First-principles data

methylated a-SiO$_2$ slab modeling SiOCH, bearing 2.8 Si-CH$_3$ groups and 1.4 OH groups per nm², reaction O-H* + Ru(EtCp)2 → O-Ru(EtCp)* + EtCpH (Ru(EtCp)2 = bis(ethylcyclopentadienyl)ruthenium) at a full inhibitor layer of (3-aminopropyl)triethoxysilane (bound by APTES + H* → SiC7H18NO2* + C2H6O; 0.7 per nm²), 1.45 nm² surface unit cell by HSE06-D3(BJ)//r2SCAN+rVV10 (remark: not checked against measurements; one patch of a glass that a learned potential made; the slab may have a lower form) => ΔE$_{TS}$ (vs. separated reactants) 2.02 eV, activation barrier from the adsorbed state 2.94 eV, change in transition-state energy due to the inhibitor (inhibited − uninhibited, most favorable site on each) 0.78 eV, reaction energy from the separated reactants to the adsorbed products 1.33 eV, ΔE, separated reactants → separated products 2.61 eV
amorphous HfO$_2$ film surface with an areal OH density of 6.7/nm², reaction O-[C5H10F3Si]* + Hf(NMe2)4 → O-Hf(NMe2)3* + [C5H10F3Si]NMe2 (Hf(NMe2)4 = tetrakis(dimethylamido)hafnium) at a full inhibitor layer of (dimethylamino)dimethyl(3,3,3-trifluoropropyl)silane (bound by SiMe2(C2H4CF3)(NMe2) + H* → SiC5H10F3* + C2H7N; 1.7 per nm²), 1.19 nm² surface unit cell by HSE06-D3(BJ)//r2SCAN+rVV10 (remark: not checked against measurements; an unconfirmed saddle; one patch of a glass that a learned potential made; other bonds change too) => ΔE$_{TS}$ (vs. separated reactants) 0.50 eV, activation barrier from the adsorbed state 1.34 eV
bare W(110), reaction MoF6 → MoF5* + F* at a full inhibitor layer of butanal (bound by butanal → C4H7O* + ½ H2; 4.0 per nm²), 1.48 nm² cell by rev-vdW-DF2//r2SCAN+rVV10 (remark: not checked against measurements; from a constrained structure, not a true saddle; the top may be a constrained point on the way into the layer) => ΔE$_{TS}$ (vs. separated reactants) -0.24 eV, change in transition-state energy due to the inhibitor (inhibited − uninhibited, most favorable site on each) 2.37 eV
bare Cu(111), reaction SiH2(NEt2)2 → C8H21N2Si* + H* (by C-H scission; SiH2(NEt2)2 = bis(diethylamino)silane) at a full inhibitor layer of butanethiol (bound by BuSH → C4H9S* + ½ H2; 6.1 per nm²), less one molecule per cell,, 1.48 nm² cell by optB88-vdW//r2SCAN+rVV10 (remark: not checked against measurements; an unconfirmed saddle) => ΔE$_{TS}$ (vs. separated reactants) 1.66 eV, activation barrier from the adsorbed state 2.61 eV, change in transition-state energy due to the inhibitor (inhibited − uninhibited, most favorable site on each) 1.82 eV
(0001) surface of wurtzite CoO bearing 5.7 bridging OH groups per square nanometre, representing cobalt native oxide, reaction O-[C6H11]* + MoCl5 → O-MoCl4* + [C6H11]Cl* at a full inhibitor layer of 3-hexyne (bound by hexyne + H* → C6H11*; 2.8 per nm²), 1.40 nm² surface unit cell by r2SCAN+rVV10 (remark: not checked against measurements; a higher saddle may lie on the way; an unconfirmed saddle; other bonds change too) => ΔE$_{TS}$ (vs. separated reactants) 1.60 eV
pristine TiN(100), reaction Ru(cymene)(chd) → Ru(chd)* + cymene* (Ru(cymene)(chd) = (1,3-cyclohexadiene)(p-cymene)ruthenium) at a full inhibitor layer of acetic acid (bound by AcOH → C2H3O2* + ½ H2; 5.6 per nm²), 1.78 nm² surface unit cell by rev-vdW-DF2//r2SCAN+rVV10 (remark: not checked against measurements; a surface atom is drawn up, over an unknown barrier; from a constrained structure, not a true saddle; its electronic state is in doubt; the inhibitors move aside, over an unknown barrier) => ΔE$_{TS}$ (vs. separated reactants) 5.92 eV, activation barrier from the adsorbed state 6.42 eV, change in transition-state energy due to the inhibitor (inhibited − uninhibited, most favorable site on each) 5.90 eV
amorphous MoO3 with 4.1 OH per nm² (a model of molybdenum's native oxide), carrying the product of O-H* + MoCl5 → O-MoCl4* + HCl (with that O pulled off the surface), reaction MoOCl4* + H2 → MoHOCl3* + HCl, 1.46 nm² surface unit cell by rev-vdW-DF2//r2SCAN+rVV10 (remark: not checked against measurements; an approximate top, which may be no true saddle; one patch of a glass that a learned potential made; the precursor's own reaction is doubtful) => ΔE$_{TS}$ (vs. separated reactants) 1.26 eV
silicon (100)-(2×1) surface in which every dimer carries one NH$_2$ group and one hydrogen atom (NH$_2$ always on the same side of the row), reaction MoCl5 → MoCl5* (in which the surface's Si-Si bond parts), 1.18 nm² surface unit cell by rev-vdW-DF2//r2SCAN+rVV10 (remark: r2SCAN+rVV10 missed its lab check on barriers) => ΔE$_{TS}$ (vs. separated reactants) -0.24 eV
clean ruthenium (0001) surface, reaction Hf(NMe2)4 → C8H23HfN4* + H* (by C-H scission; Hf(NMe2)4 = tetrakis(dimethylamido)hafnium) at a full inhibitor layer of benzenethiol (bound by PhSH → C6H5S* + ½ H2; 1.9 per nm²), 1.57 nm² surface unit cell by optB88-vdW//r2SCAN+rVV10 (remark: not checked against measurements; the inhibitors move aside, over an unknown barrier) => ΔE$_{TS}$ (vs. separated reactants) -0.25 eV, activation barrier from the adsorbed state 0.76 eV, change in transition-state energy due to the inhibitor (inhibited − uninhibited, most favorable site on each) 2.47 eV, reaction energy from the separated reactants to the adsorbed products -0.50 eV
amorphous Al$_2$O$_3$ film surface with an areal OH density of 7.2/nm², reaction O-H* + Si(nPr)Cl3 → O-Si(nPr)Cl2* + HCl (Si(nPr)Cl3 = trichloro(propyl)silane), 1.11 nm² surface unit cell by r2SCAN+rVV10 (remark: this method missed its lab check on barriers; a lower path may exist; an adduct forms first, over the path's highest saddle; one patch of a glass that a learned potential made; other bonds change too; the slab has a lower form) => transition-state energy (relative to the separated reactants, after an earlier step) -0.78 eV
disordered RuO2 layer on Ru(0001), with 3.8 OH per nm² (a model of ruthenium's native oxide), reaction AlMe2(OiPr) → C5H12AlO* + H* (by C-H scission; AlMe2(OiPr) = isopropoxodimethylaluminium), 1.57 nm² cell by RPBE//r2SCAN+rVV10 (remark: r2SCAN+rVV10 missed its lab check on barriers; a structure isn't fully relaxed; its electronic state is in doubt; one patch of a glass that a learned potential made; other bonds change too; the reference surface relaxed to a lower form) => ΔE$_{TS}$ (vs. separated reactants) 1.73 eV
hydroxylated (0001) surface of hexagonal La$_2$O$_3$ with 10.0 OH groups per nm², reaction [C6H6N]* + HfCl4 → Cl* + [C6H6N]HfCl3 at a full inhibitor layer of aniline (bound by aniline + OH* → C6H6N* + H2O; 3.3 per nm²), 1.20 nm² surface unit cell by r2SCAN+rVV10 (remark: not checked against measurements; from a constrained structure, not a true saddle; the constraint may raise the top; the products lie above the transition state; the slab has a lower form; the surface has many forms, and lower ones may exist) => ΔE$_{TS}$ (vs. separated reactants) -0.49 eV
clean molybdenum (110) surface, reaction ZnEt2 → ZnEt* + Et* (ZnEt2 = diethylzinc) at a full inhibitor layer of butanethiol (bound by BuSH → C4H9S* + ½ H2; 5.9 per nm²), 1.54 nm² surface unit cell by r2SCAN+rVV10 (remark: not checked against measurements; from a constrained structure, not a true saddle; the inhibitors move aside, over an unknown barrier; the top may be a constrained point on the way into the layer) => ΔE$_{TS}$ (vs. separated reactants) 1.22 eV, change in transition-state energy due to the inhibitor (inhibited − uninhibited, most favorable site on each) 3.23 eV
bare Rh(111), reaction MoCl5 → MoCl4* + Cl* at a full inhibitor layer of (dimethylamino)trimethylsilane (bound by SiMe3(NMe2) → SiC5H14N* + ½ H2; 2.0 per nm²), 0.99 nm² cell by r2SCAN+rVV10 (remark: not checked against measurements; an unconfirmed saddle; r2SCAN+rVV10's magnetism here may be an artefact; the inhibitors move aside, over an unknown barrier) => ΔE$_{TS}$ (vs. separated reactants) -3.72 eV, activation barrier from the adsorbed state 0.29 eV, change in transition-state energy due to the inhibitor (inhibited − uninhibited, most favorable site on each) 1.21 eV